Computed values

Calculations on BiCoS (P2_13) with r²SCAN yield a modulus of elasticity in shear of 76.8 GPa, a modulus of elasticity of 187 GPa, a Poisson's coefficient ν of 0.22, a calculated density of 9.43 g cm⁻³, a bulk modulus under hydrostatic loading of 109 GPa and an AU of 0.11.

With r²SCAN+rVV10, we obtain for C14H18BrClN2 (P-1) a modulus of elasticity in shear of 4.8 GPa, a modulus of elasticity of 12.6 GPa, a Poisson's coefficient ν of 0.32, a calculated density of 1.59 g cm⁻³, a bulk modulus under hydrostatic loading of 11.1 GPa and an AU of 1.9.

With r²SCAN, we obtain for HfPd2Pt (P4/mmm) a modulus of elasticity in shear of 101 GPa, a modulus of elasticity of 261 GPa, a Poisson's coefficient ν of 0.30, a calculated density of 15.3 g cm⁻³, a bulk modulus under hydrostatic loading of 214 GPa and an AU of 0.22.

Calculations on Nb3TeI7 (P6_3mc) with r²SCAN+rVV10 yield a modulus of elasticity in shear of 17.8 GPa, a modulus of elasticity of 44.0 GPa, a Poisson's coefficient ν of 0.24, a calculated density of 6.06 g cm⁻³, a bulk modulus under hydrostatic loading of 24.4 GPa and an AU of 3.0.

Calculations on Mn3Sn2S2 (R-3m) with r²SCAN yield a modulus of elasticity in shear of 32.9 GPa, a modulus of elasticity of 79.7 GPa, a Poisson's coefficient ν of 0.21, a calculated density of 5.70 g cm⁻³, a bulk modulus under hydrostatic loading of 43.7 GPa and an AU of 0.25.

Calculations on CaNi4SbP2 (P4/mmm) with r²SCAN yield a modulus of elasticity in shear of 45.9 GPa, a modulus of elasticity of 122 GPa, a Poisson's coefficient ν of 0.33, a calculated density of 6.41 g cm⁻³, a bulk modulus under hydrostatic loading of 122 GPa and an AU of 1.9.

Calculations on Sn4Se3S2 (C2/m) with r²SCAN+rVV10 yield a modulus of elasticity in shear of 13.9 GPa, a modulus of elasticity of 37.4 GPa, a Poisson's coefficient ν of 0.35, a calculated density of 5.42 g cm⁻³, a bulk modulus under hydrostatic loading of 37.6 GPa and an AU of 5.1.

Calculations on C14H9Cu2N5S2 (P2_1) with r²SCAN+rVV10 yield a modulus of elasticity in shear of 9.0 GPa, a modulus of elasticity of 23.9 GPa, a Poisson's coefficient ν of 0.33, a calculated density of 2.11 g cm⁻³, a bulk modulus under hydrostatic loading of 20.3 GPa and an AU of 3.0.

Calculations on ZnC2O4N4H6 (Pc) with r²SCAN+rVV10 yield a modulus of elasticity in shear of 16.3 GPa, a modulus of elasticity of 41.4 GPa, a Poisson's coefficient ν of 0.27, a calculated density of 2.58 g cm⁻³, a bulk modulus under hydrostatic loading of 25.1 GPa and an AU of 1.2.

With r²SCAN, we obtain for Sc7In3N2 (Cmmm) a modulus of elasticity in shear of 67.7 GPa, a modulus of elasticity of 165 GPa, a Poisson's coefficient ν of 0.22, a calculated density of 5.11 g cm⁻³, a bulk modulus under hydrostatic loading of 96.8 GPa and an AU of 0.15.

With r²SCAN, we obtain for Ni4SnSb12 (Im-3) a modulus of elasticity in shear of 32.5 GPa, a modulus of elasticity of 85.8 GPa, a Poisson's coefficient ν of 0.32, a calculated density of 7.62 g cm⁻³, a bulk modulus under hydrostatic loading of 80.0 GPa and an AU of 0.45.

Calculations on HfZrGe2 (Pmc2_1) with r²SCAN yield a modulus of elasticity in shear of 73.9 GPa, a modulus of elasticity of 188 GPa, a Poisson's coefficient ν of 0.27, a calculated density of 9.33 g cm⁻³, a bulk modulus under hydrostatic loading of 135 GPa and an AU of 0.78.